| Compound | Symmetry | Method | Result |
|---|---|---|---|
| tetragonal ZnCdGe₂P₄ | I4̄, No. 82 | SevenNet-0 (machine-learned potential) | highest Γ-point phonon frequency of the simulation cell 324.9 cm^-1; enthalpy of mixing ΔH_mix from the I4̄2d end members CdGeP₂ and ZnGeP₂ 7.609 meV atom⁻¹ |
| monoclinic ZnCd₂Ga₂GeO₈ | Cm, No. 8 | SevenNet-0 (machine-learned potential) | highest Γ-point phonon frequency of the simulation cell 641.2 cm^-1 |
| CuAu-I-type Ga₂SbAs | - | DFT-PBEsol | highest Γ-point phonon frequency of the simulation cell 240.2 cm^-1; enthalpy of mixing ΔH_mix from the F4̄3m end members GaAs and GaSb 31.09 meV atom⁻¹ |
| SrCaHfGeO6 | F-43m | DFT-PBEsol | highest Γ-point phonon frequency of the simulation cell 865.0 cm^-1 |
| cubic CsKAgSbCl₆ | F4̄3m, No. 216 | PET-OMAD-S (machine-learned potential) | highest Γ-point phonon frequency of the simulation cell 272.2 cm^-1 |
| cubic Mg₃ZnO₄ | Pm3̄m, No. 221 | DFT (r2SCAN) | highest Γ-point phonon frequency of the simulation cell 535.1 cm^-1; enthalpy of mixing ΔH_mix from the Fm3̄m end members ZnO and MgO -3.331 meV atom⁻¹ |
| 3C-SiC | F-43m | DFT (r2SCAN) | highest Γ-point phonon frequency of the simulation cell 825.4 cm^-1; mixing energy relative to Si and C in the Fd3̄m structure -322.0 meV atom⁻¹ |
| monoclinic Si₂GeO₆ | C2, No. 5 | DFT (LDA) | highest Γ-point phonon frequency of the simulation cell 1065 cm^-1; enthalpy of mixing ΔH_mix from the P3221 end members SiO₂ and GeO₂ 12.79 meV atom⁻¹ |